Calculated properties

ZrTe [P$\bar{6}$m2] by PET-MAD-S 1.6 (machine-learned potential) -> C44 85.75 GPa
BiIn(110) [F$\bar{4}$3m], 11.9 Å thick film by DFT-PBEsol -> work function Φ 4.12 eV
AuBe5-type Ni$_5$Zr, neutral nickel antisite on the zirconium site (NiZr), 24 atoms/cell by DFT-PBE (remark: doubtful) -> density of electronic states g(E) within roughly 0.4 eV on either side of the Fermi level 1.410 states/eV per atom, near-E$_F$ spin polarization -10.94 %
tetragonal GeO$_2$(101), 4.8 Å thick film by DFT (LDA) -> EA 4.97 eV